DFT results

According to HISS, a C vacancy near the interface of nitrided SiO2 on the polar faces of 4H-SiC (1.3 Å into the 4H-SiC from interface 1, the Si face, (0001), of 4H-SiC against nitrided SiO2, at a site bonded to 4 Si) (remark: one site in one model; the same calculation in HSE06 missed its lab check) has a U_eff (q = -1) of 0.43 eV.